Task: estimate the DFT-r2SCAN result for LuThNi10 (Pmmm).
Answer: shear modulus 74 GPa and Young's modulus 195 GPa

Q: What does DFT-r2SCAN give for MoN4Zn3 (Pmn21)?
A: The shear modulus is 64 GPa and the Young's modulus is 170 GPa.

Task: estimate the DFT-r2SCAN result for GaRhTa (P-62m).
Answer: shear modulus 95 GPa and Young's modulus 249 GPa

Task: estimate the r²SCAN+rVV10 result for Ba2InSe5Y (Cmc21).
Answer: shear modulus 23 GPa and Young's modulus 58 GPa

Q: What does r²SCAN+U give for Cs2O11Ti5 (C2/m)?
A: The shear modulus is 23 GPa and the Young's modulus is 61 GPa.

Q: What does DFT-r2SCAN give for Gd3Pd2 (Pbam)?
A: The shear modulus is 18 GPa and the Young's modulus is 51 GPa.

Task: estimate the r²SCAN+rVV10 result for Ga4Mn (Im-3m).
Answer: shear modulus 70 GPa and Young's modulus 168 GPa

Task: estimate the r²SCAN+rVV10 result for In3S2Se2 (C2/m).
Answer: shear modulus 15 GPa and Young's modulus 41 GPa

Task: estimate the r²SCAN+rVV10 result for Y4MgGa12 (Im-3m).
Answer: shear modulus 37 GPa and Young's modulus 96 GPa

Task: estimate the DFT-r2SCAN result for ordered CuGaSe0.5S1.5 (C2).
Answer: shear modulus 37 GPa and Young's modulus 97 GPa

Task: estimate the r²SCAN+rVV10 result for AlB4Ti3 (P-6m2).
Answer: shear modulus 180 GPa and Young's modulus 412 GPa

Task: estimate the DFT-r2SCAN result for CoCuHf2Sn2 (P3m1).
Answer: shear modulus 72 GPa and Young's modulus 182 GPa

Task: estimate the r²SCAN+rVV10 result for BS4Y5 (I4/m).
Answer: shear modulus 66 GPa and Young's modulus 160 GPa

Task: estimate the DFT-PBEsol result for YAu2Si2 (I4/mmm).
Answer: shear modulus 50 GPa and Young's modulus 132 GPa

Task: estimate the r²SCAN+rVV10 result for CdNaS3Sb (C2/c).
Answer: shear modulus 17 GPa and Young's modulus 43 GPa

Task: estimate the r²SCAN+rVV10 result for CsGeS5Ta (P-1).
Answer: shear modulus 14 GPa and Young's modulus 34 GPa

Q: What does DFT-r2SCAN give for MgFeIr (P4/nmm)?
A: The shear modulus is 65 GPa and the Young's modulus is 159 GPa.

Q: What does DFT-PBEsol give for IrTi8W2 (C2/m)?
A: The shear modulus is 58 GPa and the Young's modulus is 157 GPa.

Q: What does DFT-r2SCAN give for Mg2VN3 (Cmc21)?
A: The shear modulus is 58 GPa and the Young's modulus is 153 GPa.

Task: estimate the r²SCAN+rVV10 result for Sr3Al2O6 (P21/c).
Answer: shear modulus 36 GPa and Young's modulus 92 GPa

Task: estimate the r²SCAN+rVV10 result for KLi6TaO6 (R-3m).
Answer: shear modulus 55 GPa and Young's modulus 140 GPa

Q: What does DFT-r2SCAN give for Co2Ge4Tb3 (C2/m)?
A: The shear modulus is 60 GPa and the Young's modulus is 150 GPa.

Task: estimate the DFT-r2SCAN result for Bi17CrO36Y6 (P1).
Answer: shear modulus 28 GPa and Young's modulus 71 GPa

Task: estimate the DFT-r2SCAN result for Ga2NTi3 (P4132).
Answer: shear modulus 108 GPa and Young's modulus 268 GPa